Calculated properties

formula; symmetry; case; functional; remark; surface energy [J/m2]
Nb6Mo; C2/m; (100) surface, thickness t = 5.1 Å; LDA; doubtful: it includes the strain energy of another functional's geometry; 2.87
V3Ni2; I4/mmm; (001) surface, thickness t = 9.5 Å; vdW-DF; doubtful: it includes the strain energy of another functional's geometry; 3.00